{"compound": "IGZO", "space_group": "#10", "system": "Hf on the In site paired with a Zn vacancy (HfIn–VZn), Ga and Zn ordered in rows, charge 0, spin 1/2, on the In site with 6 O at a mean 2.19 Å, about C1 symmetry, nucleus: Zn with 4 O at 1.97 to 1.99 Å, 1.99 Å from the atom with the most spin", "method": "HSE06", "remark": "this charge is never the stable one", "⁶⁷Zn quadrupolar coupling constant CQ [MHz]": 10.4, "electric field gradient asymmetry parameter": 0.42, "Voronoi spin population of the atom [electrons]": 0.001, "s-orbital spin population in the atom's PAW sphere [electrons]": -0.004, "p-orbital spin population in the atom's PAW sphere [electrons]": -0.006, "d-projected spin magnetization within the atom's PAW sphere [electrons]": 0.010}
{"compound": "zinc oxide", "system": "O vacancy (VO), charge +1, spin 1/2, about C3v symmetry, nucleus: Zn with 3 O at 1.93 to 1.94 Å, with the most spin, mean of 3 alike", "method": "HSE06", "remark": "this charge is never the stable one", "⁶⁷Zn quadrupolar coupling constant CQ [MHz]": 44.0, "electric field gradient asymmetry parameter": 0.06, "Voronoi spin population of the atom [electrons]": 0.162, "s-orbital spin population in the atom's PAW sphere [electrons]": 0.016, "p-orbital spin population in the atom's PAW sphere [electrons]": 0.025, "d-projected spin magnetization within the atom's PAW sphere [electrons]": 0.007}